With DFT (r2SCAN), we obtain for PbNiSc (#189) an interband ε2 (0.5 eV) of 4.1, an interband ε2 (0.75 eV) of 23, an interband ε2 (1 eV) of 38, an interband ε2 (1.25 eV) of 26, an interband ε2 (1.5 eV) of 29 and an interband ε2 (2 eV) of 20.
With DFT (r2SCAN), we obtain for AlY$_6$S$_5$ (#12) an interband ε2 (3 eV) of 5.6 and an interband ε2 (5 eV) of 4.7.
Calculations on Sc2Pt2In (Immm) with DFT (r2SCAN) yield an interband ε2 (0.5 eV) of 52, an interband ε2 (0.75 eV) of 40, an interband ε2 (1 eV) of 22, an interband ε2 (1.25 eV) of 18, an interband ε2 (1.5 eV) of 15 and an interband ε2 (2 eV) of 15.
With DFT (r2SCAN), we obtain for Mo$_4$NbTa (#65) an interband ε2 (3 eV) of 23 and an interband ε2 (5 eV) of 20.
With DFT (r2SCAN), we obtain for Ti3Nb4Mo2 (C2/m) an interband ε2 (0.5 eV) of 158, an interband ε2 (0.75 eV) of 89, an interband ε2 (1 eV) of 51, an interband ε2 (1.25 eV) of 37, an interband ε2 (1.5 eV) of 31 and an interband ε2 (2 eV) of 26.
Calculations on Cu$_2$ScYSi$_2$ (#164) with DFT (r2SCAN) yield an interband ε2 (3 eV) of 8.3 and an interband ε2 (5 eV) of 10.
With DFT (r2SCAN), we obtain for Al$_2$Zn$_2$Pr (#139) an interband ε2 (0.5 eV) of 36, an interband ε2 (0.75 eV) of 30, an interband ε2 (1 eV) of 27, an interband ε2 (1.25 eV) of 32, an interband ε2 (1.5 eV) of 28 and an interband ε2 (2 eV) of 23.
Calculations on Ti$_3$BO (#63) with DFT (r2SCAN) yield an interband ε2 (3 eV) of 14 and an interband ε2 (5 eV) of 8.7.
With DFT (r2SCAN), we obtain for RuCoNb (#194) an interband ε2 (0.5 eV) of 44, an interband ε2 (0.75 eV) of 35, an interband ε2 (1 eV) of 34, an interband ε2 (1.25 eV) of 29, an interband ε2 (1.5 eV) of 36 and an interband ε2 (2 eV) of 40.
Calculations on Ni$_5$ZrP (#123) with DFT (r2SCAN) yield an interband ε2 (3 eV) of 16 and an interband ε2 (5 eV) of 8.2.
With DFT (r2SCAN), we obtain for Ga$_2$Ru$_2$La$_2$C (#12) an interband ε2 (3 eV) of 15 and an interband ε2 (5 eV) of 8.7.
With DFT (r2SCAN), we obtain for Pt$_2$PdBa$_2$ (#71) an interband ε2 (0.5 eV) of 41, an interband ε2 (0.75 eV) of 34, an interband ε2 (1 eV) of 27, an interband ε2 (1.25 eV) of 17, an interband ε2 (1.5 eV) of 14 and an interband ε2 (2 eV) of 11.